formula, symmetry, system, method, remark, result, expt.
ZnAg3, P63/mmc, "(0001) surface, 6.9 Å film", r2SCAN meta-GGA, -, surface energy σ 0.87 J/m², -
Mg₂SO, "P4/mmm, No. 123", "(110) surface plane, slab thickness = 9.7 Å", DFT (PBE), -, CBM depth below vacuum 2.43 eV, -
Si₇C, "P1̄, No. 2", -, r2SCAN meta-GGA, -, electronic DOS in a window of about ±0.4 eV centered on the Fermi energy 0.062 states/eV per atom, -
beta-tin elemental silicon, "I4₁/amd, No. 141", "(110) surface plane, slab thickness = 16.9 Å", DFT (PBEsol), -, surface energy σ 1.36 J/m², "Si (Fd-3m): surface energy = 1.81 J/m² (single crystal, (110) face, double cantilever beam)"
Ca₆AsNSb₂, "Fm3̄m, No. 225", -, MACE-MPA-0 (machine-learned potential), -, cell volume per atom 27.2 Å³ per atom, -
BiPd, P63/mmc, "(11-20) surface, 8.5 Å film", DFT (PBEsol), -, average nearest-neighbor distance 2.754 Å; film thickness measured between the outermost atomic centers 6.397 Å; separation of the closest pair of atoms 2.723 Å, -
W₄GaInCu₂O₁₆, "C2, No. 5", -, DFT-LDA, doubtful: it includes the strain energy of another functional's geometry, formation energy -2.16 eV per atom, -
LaNbO4, I41/a, "(001) surface, 8.8 Å film", TPSS, -, CBM depth below vacuum 2.93 eV, -
hcp Al, P63/mmc, "In substituting for Al, 3.12% In", r²SCAN+rVV10, -, electronic DOS in a window of about ±0.4 eV centered on the Fermi energy 0.374 states/eV per atom, -
PtTiSi, "Pnma, No. 62", "As(Si), 25% As substitution", DFT-LDA, doubtful, total spin moment per cell 0.123 μ_B; maximum local spin moment 0.030 μ_B, -
Ge, Ia-3, "neutral Ge vacancy, 32-atom cell, from the pure elements", PET-MAD-S 1.6 (machine-learned potential), -, energy of formation 1.49 eV, "Ge (Fd-3m): vacancy formation energy = 2 eV (from quenched-in acceptor attributed to vacancy, quenching)"
WGeSi, "I4mm, No. 107", "neutral v(W), 27 atoms/cell", DFT (PBE), -, average outward movement of the atoms coordinating the defect site -0.024 Å; largest displacement of a host atom 0.106 Å, -